Simulation summary

formula & symmetry & method & remark & result \\
\hline
Au₂SnSb & P4/mmm & DFT-PBEsol & doubtful: the k-mesh, or the interpolation on it, may be too coarse & density of states within about 0.4 eV of the Fermi energy 0.438 states/eV per atom; ΔE vs. R3̄m order 3.314 meV atom⁻¹ \\
Zr₂CrMnCo₂ & Cmcm & HSEsol & - & density of states within about 0.4 eV of the Fermi energy 0.451 states/eV per atom; spin polarization around the Fermi energy -18.41 %; largest atomic spin magnetic moment 3.203 Bohr magnetons \\
Zr3Ta5Si8 & Pm & DFT-HSE06 & - & density of states within about 0.4 eV of the Fermi energy 0.369 states/eV per atom \\
CuAl₂O₄ spinel & - & WC & - & density of states within about 0.4 eV of the Fermi energy 0.487 states/eV per atom; spin polarization around the Fermi energy -66.09 %; largest atomic spin magnetic moment 0.619 Bohr magnetons \\